First-principles data

| Crystal | Space group | System | Functional | Remark | Result |
|---|---|---|---|---|---|
| Ta₃CN₂ | Amm2 | (0 1 0) facet, 4.6 Å slab | GGA-PBE | - | avg. NN distance rNN 2.026 Å; height difference between the highest and lowest nuclei in the film 3.511 Å; smallest interatomic separation 1.999 Å |
| TlGaSe₂ | I4/mcm | (1 0 0) facet, 7.8 Å slab | GGA-PBE | - | VBM depth below vacuum 5.65 eV |
| In₃Ga₂AlP₆ | Pm | - | GGA-PBE | - | mh* (harmonic average over directions) 0.177 m_e; excess enthalpy over a mechanical mixture of Pm Ga₅AlP₆ and Pm In₅AlP₆ 14.69 meV/atom |
| Pt₂SSeTe₂ | P3m1 | two-dimensional crystal, layer count 1 | PBE+D3(BJ) | doubtful | electron affinity (EA) 4.76 eV |